With PBE+D3(BJ), we obtain for a sheet of BiSbI6 (R3, no. 146) (number of layers: 2) a calculated lowest direct bandgap of 2.246 eV.
With MACE-MPA-0 (machine-learned potential), we obtain for CoPdSi2 (P2_1, no. 4) an atomic volume of 12.4 Å^3/atom.
With revPBE, we obtain for a Ga substitutional on Ge in alpha-cristobalite GeO2 (P4_12_12, no. 92) (25% Ga doping) a net spin magnetic moment per cell of 1 μB and a maximum site-projected spin moment of 0.224 μB.
With GGA-PBE, we obtain for FeNiAs4 (R-3m, no. 166) a near-Fermi-level density of states (DOS, window half-width ≈ 0.4 eV) of 0.578 states/eV per atom.
With revPBE+D3(BJ), we obtain for Al3In2GaP3As3 (Cm, no. 8) a ΔH_mix relative to AlGaPAs (R3m) and AlInPAs (R3m) of -3.261 meV/atom.
Calculations on B substituting for C in Ti2CrCN2 (P-3m1) (1 in 4) with GGA-PBEsol yield a near-Fermi-level density of states (DOS, window half-width ≈ 0.4 eV) of 0.358 states/eV per atom, an electron spin polarization in an energy window around EF of 9.80 %, a net spin magnetic moment per cell of 9.361 μB and a maximum site-projected spin moment of 2.317 μB.
With GGA-PBE, we obtain for the (110) surface of sinoite (Si2N2O) (18.9 Å thick) a mean nearest-neighbour (NN) spacing of 1.669 angstrom, a film thickness (nucleus to nucleus) of 17.32 angstrom and a closest atom–atom distance of 1.613 angstrom.
With GGA-PBEsol, we obtain for the (100) surface of K3AuGe4 (Pmmn) (6.6 Å film) a conduction band minimum below the vacuum level of 2.07 eV.